1. In2WN2 [Pmm2]: DFT (r2SCAN) average volume per atom 15.4 Å3/atom
2. Al4Si3 [P-4m2]: DFT (r2SCAN) formation energy from the elements 0.09 eV atom⁻¹
3. NaBO2 [R-3c]: hybrid DFT (HSE06) calculated direct band gap 6.04 eV
4. SnSiS3 [P21/m]: rev-vdW-DF2 calculated VBM–CBM gap 1.20 eV
5. KNa2Ca4Fe8As8P4 [P-1]: DFT (r2SCAN) formation energy from the elements -0.64 eV atom⁻¹
6. Ag3As2 [P4/mmm]: r2SCAN+rVV10 formation energy from the elements 0.14 eV atom⁻¹
7. SrYPd2Bi3 [Cmcm]: DFT (r2SCAN) net spin moment 0.00 μ_B/atom
8. ScGe3N5 [Pnma]: DFT (r2SCAN) average volume per atom 12.6 Å3/atom
9. Sr2MgMn2P2O2 [I-4m2], (001) facet: DFT (r2SCAN) E_surf 1.33 J m⁻²
10. Ba2SbI [R-3m]: HSEsol formation energy from the elements -1.61 eV atom⁻¹
11. NiTiTe4 [P2/c]: r2SCAN+rVV10 average volume per atom 25.8 Å3/atom
12. Ag2Zn2SiO5 [P1]: DFT (r2SCAN) ρ 5.47 g cm⁻³, decomposition energy ΔEd (compound minus competing phases) 63 meV per atom, cohesive energy (E_coh) 4.32 eV atom⁻¹